We ran r²SCAN on Sr2PbB3P3O15 in C2 and found that its enthalpy of mixing ΔH_mix from the P3221 end members PbBPO5 and SrBPO5 is 0.101 meV/atom.